Relaxed structures from a DFT study of these cases:
- C on Si's site with added F near the interface of nitrided SiO2 on the polar faces of 4H-SiC
- C on Si's site near the interface of nitrided SiO2 on the polar faces of 4H-SiC

They can include metastable forms and reference structures, such as a clean host or a free molecule. Learned potentials proposed many of the starting structures, and made any amorphous part.

A periodic cell (C84FH3N13O62Si121, charge +3), relaxed in HSE06:
284
Lattice="11.0972 0 0 -0.4268 11.089 0 -0.4669 -0.38 26.8402" pbc="T T T"
C 7.996 0.71 0.564
C 2.04 2.074 0.732
C 3.296 7.303 0.714
C 0.211 7.96 0.709
C 10.138 2.951 0.824
C 6.347 6.527 0.773
C 1.224 5.072 0.89
N 8.386 8.798 0.919
N 5.417 9.578 0.898
N 10.554 10.982 0.928
N 5.018 1.391 0.956
N 7.108 3.622 1.005
N 4.207 4.298 1.006
N 9.26 5.837 1.043
N 2.461 10.262 0.971
Si 9.739 1.146 1.321
Si 5.038 7.865 1.298
Si 2.001 8.563 1.347
Si 10.056 9.301 1.315
Si 7.115 10.018 1.268
Si 1.588 0.338 1.371
Si 6.695 1.915 1.365
Si 3.77 2.603 1.377
Si 0.776 3.344 1.439
Si 2.957 5.529 1.443
Si 8.058 7.089 1.421
Si 4.151 10.771 1.377
Si 8.788 4.148 1.451
Si 5.855 4.791 1.458
Si -0.149 6.262 1.488
C 9.697 1.147 3.233
C 5.007 7.784 3.22
C 10.138 9.251 3.235
C 7.145 10.039 3.204
C 1.591 0.394 3.268
C 6.726 1.871 3.263
C 3.725 2.607 3.281
C 0.759 3.348 3.315
C 8.846 4.1 3.325
C 5.87 4.841 3.332
C 2.894 5.576 3.318
C -0.107 6.299 3.345
C 7.992 7.068 3.304
C 2.003 8.51 3.25
C 4.156 10.747 3.269
Si 8.853 10.501 3.85
Si 6.295 0.153 3.874
Si 3.3 0.885 3.891
Si 0.312 1.62 3.887
Si 8.423 2.366 3.895
Si 5.439 3.1 3.904
Si 2.466 3.844 3.922
Si 10.561 4.573 3.932
Si 7.573 5.339 3.934
Si 4.594 6.075 3.915
Si 1.603 6.798 3.913
Si 9.703 7.549 3.914
Si 6.711 8.31 3.865
Si 3.724 9.017 3.861
Si 0.735 9.755 3.875
C 6.304 0.15 5.779
C 3.308 0.89 5.794
C 0.315 1.627 5.792
C 8.433 2.364 5.8
C 5.446 3.104 5.804
C 2.461 3.851 5.823
C 10.565 4.582 5.826
C 7.578 5.332 5.829
C 4.59 6.074 5.816
C 1.601 6.803 5.813
C 9.706 7.546 5.813
C 6.71 8.292 5.785
C 3.728 9.017 5.774
C 0.743 9.757 5.783
C 8.857 10.497 5.769
Si 1.599 0.396 6.381
Si 9.71 1.128 6.392
Si 6.728 1.87 6.396
Si 3.74 2.613 6.405
Si 0.75 3.351 6.406
Si 8.856 4.09 6.412
Si 5.867 4.834 6.41
Si 2.884 5.581 6.423
Si -0.108 6.313 6.412
Si 7.995 7.062 6.413
Si 5.005 7.797 6.407
Si 2.023 8.528 6.392
Si 10.135 9.271 6.393
Si 7.151 10.009 6.39
Si 4.171 10.745 6.373
C 1.607 0.4 8.283
C 9.719 1.124 8.3
C 6.734 1.874 8.299
C 3.745 2.621 8.311
C 0.752 3.355 8.315
C 8.859 4.09 8.316
C 5.865 4.834 8.313
C 2.879 5.587 8.34
C -0.108 6.314 8.321
C 7.997 7.057 8.325
C 4.999 7.791 8.318
C 2.018 8.537 8.297
C 10.139 9.268 8.3
C 7.158 10.002 8.299
C 4.185 10.746 8.27
Si -0.092 -0.107 8.902
Si 8.008 0.635 8.907
Si 5.029 1.379 8.893
Si 2.039 2.12 8.889
Si 10.139 2.848 8.898
Si 7.147 3.601 8.91
Si 4.163 4.351 8.93
Si 1.171 5.085 8.921
Si 9.281 5.818 8.923
Si 6.282 6.561 8.924
Si 3.284 7.325 8.947
Si 0.313 8.043 8.915
Si 8.44 8.782 8.929
Si 5.451 9.508 8.909
Si 2.48 10.263 8.855
C 2.509 10.287 10.724
C -0.06 -0.116 10.819
C 8.016 0.627 10.812
C 5.04 1.38 10.802
C 2.049 2.128 10.814
C 10.148 2.832 10.818
C 7.148 3.602 10.818
C 9.287 5.809 10.845
C 6.27 6.56 10.829
C 0.298 8.039 10.846
C 5.453 9.492 10.817
C 4.155 4.367 10.852
C 1.166 5.084 10.856
C 3.236 7.364 10.907
C 8.453 8.78 10.854
Si 1.672 0.38 11.348
Si 0.756 3.341 11.337
Si 9.732 1.086 11.399
Si 6.744 1.872 11.412
Si 3.771 2.611 11.388
Si 8.859 4.064 11.386
Si 5.877 4.838 11.449
Si 7.984 7.049 11.413
Si 1.929 8.685 11.435
Si 7.149 9.991 11.431
Si 4.203 10.739 11.393
Si 2.864 5.614 11.454
Si -0.107 6.32 11.452
Si 4.983 7.781 11.461
Si 10.159 9.275 11.484
C 1.841 0.094 13.234
C 9.761 1.011 13.288
C 6.759 1.857 13.288
C 3.819 2.54 13.316
C 0.798 3.1 13.342
C 8.851 3.985 13.331
C 7.952 7.023 13.285
C 1.675 9.497 13.299
C 7.144 9.953 13.325
C 4.25 10.716 13.303
C 5.894 4.824 13.37
C 2.872 5.503 13.362
C -0.144 6.23 13.396
C 4.879 7.75 13.371
C 10.216 9.218 13.482
Si 2.541 3.729 13.693
Si 10.534 4.461 13.716
Si 0.411 1.238 13.847
Si 6.331 0.143 13.932
Si 3.442 0.821 13.931
Si 8.47 2.256 13.911
Si 7.611 5.301 13.911
Si 3.589 9.095 13.867
Si 5.523 3.104 13.995
Si 4.569 5.986 14.047
Si 9.607 7.495 13.968
Si 6.636 8.251 13.955
Si 8.804 10.442 13.982
C 0.476 9.234 14.165
Si 1.395 5.873 14.433
C 0.957 3.969 14.767
F 0.482 1.253 15.438
H 6.644 8.226 15.434
O 3.348 8.654 15.409
O 8.467 2.119 15.537
O 7.886 5.337 15.522
N 0.594 9.023 15.486
O 3.66 0.928 15.554
O 8.532 10.661 15.592
N 6.318 0.402 15.663
N 5.386 3.085 15.734
H 0.791 3.4 15.677
O 4.522 5.644 15.667
N 9.386 7.63 15.663
N 1.579 6.508 16.001
Si 7.936 0.717 16.208
Si 2.056 8.184 16.22
Si 5.059 1.442 16.277
Si 8.888 6.183 16.462
Si 4.994 4.472 16.738
O 10.263 5.298 16.726
Si 10.347 8.627 16.661
Si 0.478 6.089 17.321
O 6.078 5.163 17.719
O -0.06 7.575 17.67
O 2.39 8.487 17.716
O 9.951 9.735 17.723
O 7.89 0.867 17.768
O 3.881 3.887 17.789
O 8.169 6.697 17.766
O 4.853 1.488 17.871
Si 6.817 6.323 18.58
Si 3.95 2.552 18.745
O 1.053 5.554 18.717
O 5.924 7.66 18.689
O 0.176 0.71 18.877
O 2.457 1.976 18.914
O 5.93 10.332 19.246
Si 10.006 10.45 19.203
Si 7.586 0.304 19.258
Si 2.355 8.865 19.297
O 1.965 10.425 19.302
Si 1.649 0.76 19.569
O 8.488 10.586 19.632
Si 5.453 8.84 19.71
O 3.852 8.746 19.843
O 7.387 5.802 19.977
O 1.343 7.819 20.013
O 7.465 1.631 20.144
O 10.076 6.209 20.147
Si 0.608 6.358 20.117
O 4.582 2.742 20.198
O -0.393 9.828 20.554
O 8.896 3.845 20.807
Si 8.758 5.469 20.788
O 6.091 8.506 21.134
O 1.411 0.866 21.169
Si 7.902 2.665 21.327
O 1.154 5.69 21.461
Si 5.096 2.599 21.735
O 6.522 3.362 21.82
Si 0.193 10.687 21.842
O 7.595 10.416 22.116
O 5.42 1.074 22.179
O 8.562 6.026 22.269
O 8.616 1.83 22.512
Si 6.584 9.216 22.488
O 3.97 3.146 22.734
O 10.496 0.058 22.758
O 1.243 9.925 22.806
Si 8.939 0.317 22.999
Si 1.281 5.788 23.07
O 5.343 9.83 23.303
O 7.347 8.132 23.352
Si 7.72 6.587 23.51
O 2.343 6.922 23.484
Si 5.276 0.248 23.569
O 1.823 4.37 23.569
O 6.389 5.696 23.702
O -0.107 6.137 23.792
O 3.713 0.216 23.88
Si 3.185 3.665 24.042
Si 2.022 10.365 24.171
O 8.578 -0.008 24.555
O 4.587 7.324 24.718
O 6.125 0.894 24.808
O 4.191 4.683 24.79
O 8.622 6.574 24.831
Si 2.994 7.538 24.818
Si 5.284 5.864 24.855
O 2.552 9.065 24.943
O 1.498 0.145 25.137
O 2.664 2.532 25.071
Si 10.1 6.068 25.138
O -0.038 2.194 25.234
O 8.29 2.352 25.368
Si 7.596 0.867 25.52
O 9.951 4.488 25.504
Si 1.434 1.668 25.688
Si 9.739 2.923 25.841
O 6.107 5.865 26.239
O 2.539 6.728 26.157
O -0.305 7.151 26.166
H 0.793 4.701 26.64

A periodic cell (C84FH3N13O62Si121, charge +2, net moment 1 μB), relaxed in HSE06:
284
Lattice="11.0972 0 0 -0.4268 11.089 0 -0.4669 -0.38 26.8402" pbc="T T T"
C 7.994 0.706 0.565
C 2.039 2.07 0.73
C 3.295 7.3 0.711
C 0.211 7.954 0.703
C 10.136 2.947 0.823
C 6.345 6.525 0.772
C 1.222 5.068 0.889
N 8.383 8.794 0.918
N 5.415 9.574 0.898
N 10.552 10.978 0.926
N 5.016 1.388 0.955
N 7.106 3.619 1.004
N 4.205 4.295 1.005
N 9.257 5.833 1.041
N 2.459 10.258 0.969
Si 9.737 1.142 1.324
Si 5.035 7.861 1.303
Si 1.999 8.559 1.348
Si 10.054 9.296 1.316
Si 7.113 10.014 1.273
Si 1.586 0.334 1.373
Si 6.692 1.912 1.369
Si 3.769 2.599 1.38
Si 0.774 3.341 1.441
Si 2.955 5.526 1.444
Si 8.055 7.085 1.423
Si 4.149 10.768 1.381
Si 8.786 4.145 1.454
Si 5.853 4.788 1.46
Si -0.152 6.258 1.489
C 9.694 1.143 3.232
C 5.004 7.78 3.22
C 2.001 8.506 3.248
C 10.136 9.247 3.233
C 7.142 10.036 3.205
C 1.588 0.391 3.267
C 6.723 1.867 3.263
C 3.723 2.604 3.28
C 0.757 3.345 3.314
C 8.844 4.097 3.325
C 5.867 4.838 3.331
C 2.892 5.573 3.317
C -0.11 6.295 3.343
C 7.989 7.064 3.304
C 4.154 10.743 3.269
Si 6.293 0.15 3.88
Si 3.298 0.881 3.895
Si 0.31 1.617 3.892
Si 8.421 2.362 3.9
Si 5.437 3.098 3.909
Si 2.464 3.841 3.927
Si 10.559 4.57 3.937
Si 7.57 5.336 3.939
Si 4.591 6.071 3.921
Si 1.601 6.794 3.918
Si 9.701 7.545 3.918
Si 6.709 8.306 3.87
Si 3.721 9.014 3.866
Si 0.733 9.751 3.878
Si 8.851 10.497 3.854
C 6.301 0.148 5.78
C 3.306 0.887 5.793
C 0.312 1.623 5.79
C 8.429 2.361 5.8
C 5.443 3.102 5.804
C 2.458 3.848 5.822
C 10.562 4.579 5.825
C 7.574 5.329 5.829
C 4.586 6.07 5.818
C 1.598 6.798 5.814
C 9.704 7.541 5.814
C 6.706 8.288 5.786
C 3.725 9.014 5.775
C 0.74 9.753 5.782
C 8.854 10.493 5.769
Si 1.596 0.392 6.387
Si 9.707 1.125 6.399
Si 6.724 1.869 6.405
Si 3.738 2.61 6.411
Si 0.746 3.347 6.415
Si 8.853 4.087 6.42
Si 5.865 4.831 6.42
Si 2.879 5.576 6.434
Si -0.111 6.308 6.423
Si 7.992 7.058 6.421
Si 5.001 7.793 6.415
Si 2.02 8.524 6.399
Si 10.132 9.267 6.4
Si 7.148 10.005 6.396
Si 4.168 10.743 6.381
C 1.604 0.398 8.28
C 9.713 1.12 8.299
C 6.729 1.874 8.302
C 3.742 2.619 8.306
C 0.747 3.35 8.312
C 8.857 4.087 8.315
C 5.864 4.831 8.316
C 2.873 5.581 8.344
C -0.111 6.309 8.326
C 7.993 7.053 8.327
C 4.993 7.788 8.319
C 2.014 8.532 8.296
C 10.136 9.264 8.3
C 7.153 9.998 8.299
C 4.181 10.746 8.271
Si -0.095 -0.109 8.906
Si 8.002 0.632 8.912
Si 5.022 1.381 8.906
Si 2.037 2.12 8.898
Si 10.136 2.845 8.911
Si 7.149 3.6 8.924
Si 4.161 4.346 8.939
Si 1.165 5.073 8.941
Si 9.277 5.813 8.932
Si 6.276 6.559 8.933
Si 0.312 8.038 8.926
Si 8.437 8.779 8.935
Si 5.444 9.506 8.916
Si 2.476 10.258 8.861
Si 3.277 7.32 8.959
C 2.506 10.28 10.719
C -0.064 -0.116 10.815
C 8.004 0.623 10.81
C 5.03 1.389 10.81
C 2.049 2.128 10.801
C 10.143 2.826 10.814
C 7.157 3.605 10.829
C 4.159 4.361 10.85
C 9.28 5.806 10.845
C 6.263 6.561 10.835
C 0.295 8.033 10.849
C 5.444 9.49 10.82
C 1.158 5.064 10.867
C 3.228 7.354 10.911
C 8.448 8.779 10.854
Si 1.676 0.384 11.341
Si 9.72 1.085 11.397
Si 6.738 1.876 11.42
Si 3.753 2.62 11.422
Si 0.749 3.313 11.398
Si 8.875 4.062 11.421
Si 7.979 7.047 11.419
Si 7.14 9.989 11.434
Si 4.195 10.746 11.399
Si 5.877 4.835 11.457
Si 2.862 5.592 11.461
Si -0.115 6.307 11.459
Si 4.969 7.779 11.473
Si 1.926 8.682 11.456
Si 10.158 9.274 11.484
C 1.845 0.099 13.212
C 9.738 0.999 13.277
C 6.759 1.868 13.293
C 3.785 2.582 13.341
C 0.788 3.013 13.305
C 7.943 7.026 13.287
C 1.672 9.525 13.295
C 7.129 9.95 13.326
C 4.239 10.731 13.298
C 8.903 4.005 13.358
C 5.903 4.825 13.373
C 2.871 5.49 13.356
C -0.149 6.247 13.39
C 4.86 7.755 13.385
C 10.214 9.223 13.473
Si 0.403 1.201 13.807
Si 2.465 3.765 13.815
Si 10.614 4.486 13.843
Si 6.321 0.151 13.927
Si 3.43 0.85 13.924
Si 8.481 2.273 13.911
Si 7.629 5.295 13.914
Si 3.563 9.11 13.88
Si 5.503 3.109 13.992
Si 4.563 5.979 14.04
Si 9.602 7.503 13.957
Si 6.622 8.249 13.959
Si 8.791 10.441 13.977
Si 1.531 6.458 14.202
C 0.473 9.244 14.159
C 0.898 3.762 14.801
F 0.439 1.088 15.402
H 6.638 8.226 15.438
O 8.47 2.117 15.54
O 7.887 5.356 15.529
O 3.387 8.825 15.471
N 0.585 9.092 15.493
O 3.651 0.939 15.554
H 0.699 3.084 15.624
O 8.517 10.653 15.59
N 6.311 0.405 15.663
N 5.388 3.087 15.739
O 4.531 5.647 15.667
N 9.382 7.654 15.653
N 1.613 6.596 15.939
Si 7.93 0.716 16.198
Si 2.071 8.271 16.201
Si 5.051 1.444 16.271
Si 8.914 6.196 16.447
Si 10.353 8.645 16.65
Si 4.999 4.475 16.732
O 10.297 5.319 16.67
Si 0.526 6.119 17.235
O -0.061 7.577 17.649
O 6.087 5.164 17.716
O 2.346 8.578 17.716
O 9.924 9.723 17.738
O 7.892 0.861 17.763
O 3.896 3.895 17.802
O 8.207 6.676 17.774
O 4.848 1.485 17.87
Si 6.845 6.314 18.565
Si 3.964 2.559 18.746
O 1.076 5.582 18.657
O 5.969 7.664 18.682
O 0.216 0.69 18.86
O 2.47 1.994 18.953
Si 10.017 10.452 19.198
Si 7.597 0.314 19.255
Si 2.367 8.881 19.301
O 5.954 10.328 19.26
O 2.02 10.45 19.404
Si 1.665 0.772 19.596
Si 5.472 8.83 19.699
O 8.513 10.636 19.66
O 3.873 8.716 19.814
O 7.397 5.787 19.972
O 1.356 7.826 20.006
O 7.458 1.644 20.141
O 10.092 6.196 20.129
Si 0.625 6.359 20.065
O 4.61 2.746 20.199
O -0.385 9.826 20.552
O 8.911 3.842 20.817
Si 8.774 5.467 20.775
O 6.085 8.493 21.138
O 1.368 0.896 21.189
Si 7.915 2.661 21.328
O 1.164 5.693 21.425
Si 5.113 2.593 21.733
O 6.539 3.354 21.842
Si 0.187 10.685 21.842
O 7.583 10.408 22.121
O 5.429 1.065 22.177
O 8.57 6.036 22.254
O 8.634 1.815 22.504
Si 6.575 9.206 22.488
O 3.984 3.132 22.735
O 10.49 0.016 22.777
O 1.254 9.931 22.796
Si 8.936 0.302 23.001
Si 1.285 5.786 23.034
O 5.336 9.822 23.308
O 7.341 8.126 23.357
O 1.835 4.367 23.532
Si 7.727 6.582 23.499
O 2.34 6.92 23.471
Si 5.279 0.244 23.568
O 6.397 5.687 23.7
O -0.099 6.122 23.776
O 3.717 0.22 23.882
Si 3.187 3.663 24.029
Si 2.026 10.366 24.165
O 8.572 -0.014 24.559
O 4.586 7.317 24.698
O 6.125 0.892 24.808
O 4.191 4.681 24.78
Si 5.286 5.861 24.848
O 8.633 6.568 24.817
Si 2.993 7.532 24.806
O 2.554 9.062 24.931
O 1.502 0.144 25.134
O 2.654 2.539 25.064
Si 10.111 6.061 25.126
O -0.041 2.186 25.233
O 8.289 2.348 25.366
Si 7.595 0.863 25.523
O 9.955 4.483 25.498
Si 1.433 1.666 25.687
Si 9.739 2.918 25.842
O 6.102 5.869 26.236
O 2.545 6.727 26.151
O -0.3 7.145 26.157
H 0.793 4.697 26.639

A periodic cell (C84FH3N13O62Si121, charge +1), relaxed in HSE06:
284
Lattice="11.0972 0 0 -0.4268 11.089 0 -0.4669 -0.38 26.8402" pbc="T T T"
C 7.995 0.686 0.573
C 2.039 2.049 0.735
C 3.293 7.28 0.716
C 0.208 7.928 0.704
C 10.136 2.927 0.831
C 6.343 6.501 0.777
C 1.22 5.044 0.898
N 8.379 8.77 0.927
N 5.411 9.551 0.908
N 10.549 10.955 0.934
N 5.013 1.363 0.966
N 7.102 3.593 1.014
N 4.201 4.269 1.013
N 9.252 5.807 1.048
N 2.455 10.234 0.977
Si 9.735 1.12 1.336
Si 5.032 7.838 1.312
Si 10.051 9.271 1.325
Si 7.109 9.992 1.285
Si 1.583 0.312 1.383
Si 6.688 1.887 1.383
Si 3.765 2.575 1.395
Si 8.051 7.059 1.434
Si 1.995 8.534 1.359
Si 4.144 10.743 1.395
Si 0.772 3.316 1.454
Si 8.782 4.12 1.467
Si 5.849 4.763 1.47
Si 2.952 5.502 1.453
Si -0.156 6.232 1.495
C 9.689 1.119 3.244
C 4.998 7.754 3.228
C 10.131 9.221 3.241
C 7.135 10.013 3.215
C 1.583 0.366 3.277
C 6.715 1.841 3.276
C 3.716 2.576 3.292
C 0.752 3.317 3.325
C 8.838 4.07 3.336
C 5.861 4.811 3.34
C 2.887 5.547 3.325
C -0.115 6.269 3.349
C 7.984 7.038 3.312
C 1.995 8.48 3.258
C 4.146 10.718 3.281
Si 6.282 0.123 3.899
Si 3.291 0.855 3.915
Si 0.305 1.589 3.91
Si 8.413 2.335 3.916
Si 5.428 3.071 3.926
Si 2.457 3.813 3.941
Si 4.586 6.045 3.932
Si 1.595 6.768 3.931
Si 9.696 7.519 3.929
Si 6.704 8.28 3.88
Si 3.715 8.989 3.881
Si 0.728 9.726 3.893
Si 8.844 10.472 3.868
Si 10.554 4.542 3.951
Si 7.564 5.309 3.951
C 6.282 0.119 5.8
C 3.294 0.857 5.812
C 0.304 1.592 5.808
C 8.416 2.332 5.812
C 5.428 3.073 5.82
C 2.448 3.816 5.833
C 10.556 4.546 5.837
C 7.565 5.301 5.837
C 4.579 6.042 5.825
C 1.592 6.77 5.824
C 9.698 7.514 5.82
C 6.701 8.262 5.789
C 3.718 8.986 5.787
C 0.733 9.726 5.794
C 8.843 10.467 5.778
Si 1.588 0.36 6.419
Si 9.695 1.099 6.418
Si 6.708 1.841 6.428
Si 3.722 2.579 6.44
Si 0.74 3.313 6.44
Si 8.843 4.058 6.435
Si 5.855 4.802 6.437
Si 2.873 5.543 6.444
Si -0.117 6.278 6.434
Si 7.985 7.031 6.43
Si 4.999 7.766 6.424
Si 2.014 8.498 6.42
Si 10.123 9.241 6.414
Si 7.135 9.979 6.412
Si 4.148 10.711 6.416
C 1.592 0.359 8.312
C 9.697 1.098 8.312
C 6.706 1.845 8.32
C 3.718 2.58 8.337
C 0.741 3.311 8.337
C 8.844 4.058 8.322
C 5.852 4.799 8.328
C 2.868 5.538 8.342
C -0.118 6.275 8.325
C 7.986 7.027 8.326
C 4.996 7.759 8.317
C 2.011 8.497 8.312
C 10.125 9.241 8.304
C 7.135 9.974 8.308
C 4.149 10.711 8.314
Si 7.984 0.609 8.929
Si 4.999 1.348 8.943
Si 10.123 2.824 8.934
Si 7.137 3.572 8.944
Si 9.269 5.786 8.939
Si 6.274 6.528 8.943
Si 3.287 7.272 8.95
Si 0.301 8.007 8.93
Si 8.424 8.756 8.94
Si 5.428 9.477 8.94
Si 2.441 10.216 8.938
Si -0.538 10.96 8.93
Si 2.016 2.07 8.961
Si 4.15 4.305 8.962
Si 1.159 5.041 8.954
C -0.104 -0.125 10.822
C 7.978 0.61 10.819
C 4.994 1.35 10.841
C 10.128 2.821 10.831
C 7.145 3.578 10.844
C 9.27 5.785 10.839
C 6.273 6.528 10.838
C 0.291 8.005 10.822
C 8.434 8.765 10.844
C 5.423 9.466 10.839
C 2.444 10.203 10.835
C 2.013 2.053 10.884
C 4.152 4.306 10.871
C 1.156 5.037 10.868
C 3.274 7.275 10.854
Si 9.691 1.087 11.413
Si 6.704 1.852 11.438
Si 0.733 3.298 11.441
Si 8.861 4.055 11.447
Si 7.987 7.037 11.423
Si 7.125 9.974 11.444
Si 4.15 10.707 11.445
Si 1.597 0.299 11.503
Si 3.717 2.575 11.479
Si 5.872 4.807 11.479
Si 2.871 5.554 11.459
Si -0.128 6.292 11.453
Si 4.986 7.74 11.476
Si 1.971 8.497 11.472
Si 10.152 9.263 11.467
C 9.669 1.068 13.28
C 6.702 1.864 13.306
C 0.728 3.103 13.345
C 2.859 5.57 13.346
C 7.999 7.064 13.281
C 7.122 9.964 13.329
C 4.153 10.701 13.329
C 3.701 2.565 13.4
C 8.89 4.044 13.381
C 5.906 4.818 13.396
C -0.136 6.3 13.365
C 4.943 7.721 13.39
C 1.847 8.564 13.375
C 10.297 9.316 13.394
C 1.573 0.084 13.474
Si 6.27 0.138 13.945
Si 0.274 1.346 13.914
Si 8.421 2.315 13.919
Si 2.43 3.85 13.85
Si 10.609 4.568 13.874
Si 7.65 5.347 13.932
Si 9.688 7.615 13.918
Si 3.649 8.994 13.89
Si 8.816 10.477 13.943
Si 3.303 0.789 14.02
Si 5.456 3.099 14.011
Si 4.57 5.976 14.041
Si 6.679 8.248 13.958
C 0.725 9.618 13.964
Si 1.552 6.761 14.056
C 0.891 3.859 14.848
H 6.679 8.227 15.436
F 0.2 1.308 15.511
O 8.412 2.155 15.546
O 7.96 5.493 15.532
O 3.509 8.95 15.506
N 0.722 9.421 15.481
O 3.628 0.935 15.627
N 9.461 7.838 15.608
O 8.514 10.691 15.559
N 6.293 0.402 15.68
H 0.698 3.178 15.667
O 4.524 5.641 15.666
N 5.378 3.086 15.76
N 1.657 6.821 15.81
Si 7.92 0.729 16.186
Si 2.099 8.505 16.166
Si 5.042 1.444 16.298
Si 8.977 6.397 16.416
Si -0.602 8.886 16.527
O 10.357 5.521 16.638
Si 5.026 4.494 16.735
Si 0.611 6.334 17.124
O 0.047 7.796 17.56
O 6.148 5.207 17.665
O 8.221 6.836 17.737
O 2.457 8.656 17.707
O 9.95 9.858 17.693
O 7.899 0.874 17.755
O 4.862 1.505 17.904
O 3.955 3.941 17.851
Si 6.885 6.37 18.514
O 1.131 5.747 18.556
O 5.954 7.677 18.693
Si 4.004 2.597 18.776
O 0.239 0.788 18.899
O 2.501 2.074 19.01
Si 10.05 10.524 19.167
Si 7.628 0.342 19.251
Si 2.407 8.956 19.28
O 5.993 10.349 19.282
O 2.048 10.524 19.398
Si 1.691 0.838 19.622
Si 5.491 8.855 19.709
O 8.552 10.69 19.671
O 7.459 5.8 19.9
O 3.895 8.791 19.862
Si 0.672 6.436 19.999
O 1.386 7.909 19.993
O 7.488 1.678 20.138
O 10.139 6.228 20.092
O 4.667 2.773 20.225
O -0.354 9.876 20.523
Si 8.818 5.499 20.73
O 8.954 3.872 20.817
O 6.123 8.495 21.139
O 1.401 0.927 21.223
Si 7.964 2.685 21.323
O 1.202 5.754 21.371
Si 5.17 2.599 21.751
Si 0.211 10.7 21.83
O 6.592 3.365 21.872
O 7.599 10.424 22.129
O 5.479 1.065 22.184
O 8.574 6.076 22.207
O 8.686 1.829 22.495
Si 6.6 9.214 22.488
O 10.515 0.005 22.784
O 4.041 3.114 22.765
O 1.273 9.932 22.786
Si 8.965 0.313 22.998
Si 1.313 5.796 22.983
O 5.355 9.819 23.309
O 7.364 8.14 23.37
O 1.874 4.369 23.451
Si 7.744 6.591 23.473
O 2.356 6.923 23.471
Si 5.3 0.241 23.567
O 6.407 5.705 23.693
O -0.069 6.093 23.757
O 3.735 0.222 23.872
Si 3.201 3.669 24.017
Si 2.043 10.367 24.152
O 8.593 0 24.559
O 4.595 7.323 24.716
O 6.134 0.88 24.82
O 4.192 4.696 24.778
Si 5.3 5.867 24.847
O 8.66 6.544 24.784
Si 3 7.532 24.811
O 2.565 9.064 24.927
O 1.525 0.147 25.126
O 2.638 2.565 25.061
Si 10.136 6.042 25.105
O -0.044 2.168 25.241
O 8.286 2.348 25.379
Si 7.604 0.856 25.53
O 9.972 4.469 25.499
Si 1.438 1.663 25.689
Si 9.741 2.907 25.851
O 6.111 5.855 26.239
O 2.543 6.726 26.152
O -0.296 7.125 26.153
H 0.789 4.67 26.649
